Formula, Symmetry, Functional, Remark, Mixing enthalpy with respect to R3̄m Ta₂NiAl₃ and R3̄m Ta₂CoAl₃ [meV per atom]
Ta₄CoNiAl₆, P2/m, EAM (force field), doubtful: it relaxed to a cell whose proportions differ from the given one's by over 8%, -0.011